Calculated properties

- reactant adduct in the vapor-phase protolysis step AlH(CH3)2 + CH3SH → AlH(CH3S)(CH3) + CH4, spin-zero state: PW6B95-D3(BJ)//ωB97X-D3(BJ) (remark: not checked against measurements) enthalpy at 298 K relative to the separated reactants -61.3 kJ/mol
- product complex of the gas-phase ligand exchange SiH2I2 + Al(N(CH3)2)3 → SiH2IN(CH3)2 + Al(N(CH3)2)2I, spin-zero state: ωB97M-V//ωB97X-D3(BJ) (remark: not checked against measurements) enthalpy at 298 K relative to the separated reactants -182.5 kJ/mol
- reactant complex of the gas-phase oxidative addition Rh(EtCp) + H2O → RhH(EtCp)(OH), triplet spin state: r²SCAN-D4//ωB97X-D3(BJ) (remark: not checked against measurements) enthalpy at 298 K relative to the separated reactants -69.3 kJ/mol
- the reactant complex of the gas-phase protolysis Mo((CH3)3CN)2(N(CH3)2)2 + HCOOH → Mo((CH3)3CN)2(N(CH3)2)(HCOO) + HN(CH3)2, singlet: r²SCAN-D4//ωB97X-D3(BJ) (remark: not checked against measurements) enthalpy at 298 K relative to the separated reactants -48.7 kJ/mol
- post-reaction complex of the ligand exchange TiH3F + SiH4 → TiH4 + SiH3F in the gas phase, spin-zero state: PW6B95-D3(BJ)//ωB97X-D3(BJ) (remark: not checked against measurements) enthalpy at 298 K relative to the separated reactants 44.0 kJ/mol
- post-reactive complex in the gas-phase reaction of SiF4 with CH3C(O)OH to give SiF3OC(CH3)(O) and HF, spin-zero state: r²SCAN-D4//ωB97X-D3(BJ) (remark: not checked against measurements) enthalpy at 298 K relative to the separated reactants 19.8 kJ/mol
- the reactant complex of the gas-phase abstraction Ru(C2H5)Cp(CO)2 + O → Ru(CH3CH)Cp(CO)2 + OH, triplet: r²SCAN-D4//ωB97X-D3(BJ) (remark: not checked against measurements) enthalpy at 298 K relative to the separated reactants -57.1 kJ/mol
- the reactant complex of the gas-phase abstraction Sb(N(CH3)2)3 + Cl → Sb(CH3NCH2)(N(CH3)2)2 + HCl, doublet: r²SCAN-D4//ωB97X-D3(BJ) (remark: not checked against measurements) enthalpy at 298 K relative to the separated reactants -188.8 kJ/mol
- reactant adduct in the vapor-phase protolysis step Ti(CH3O)2Cl2 + CH3OH → Ti(CH3O)3Cl + HCl, spin-zero state: PBE0-D3(BJ)//ωB97X-D3(BJ) (remark: not checked against measurements) enthalpy at 298 K relative to the separated reactants -45.3 kJ/mol
- reactant complex of the gas-phase oxidative addition Mo(EtCp)2 + Si2H6 → Mo(EtCp)2(SiH3)2, triplet spin state: r²SCAN-D4//ωB97X-D3(BJ) (remark: not checked against measurements) enthalpy at 298 K relative to the separated reactants -6.7 kJ/mol
- the product complex of the gas-phase ligand exchange TaH3(CH3O)2 + AlH3 → TaH4(CH3O) + AlH2(CH3O), singlet: PW6B95-D3(BJ)//ωB97X-D3(BJ) (remark: not checked against measurements) enthalpy at 298 K relative to the separated reactants -146.6 kJ/mol
- the product complex of the gas-phase protolysis NiCl2 + HBr → NiBrCl + HCl, triplet: PBE0-D3(BJ)//ωB97X-D3(BJ) (remark: not checked against measurements) enthalpy at 298 K relative to the separated reactants -50.9 kJ/mol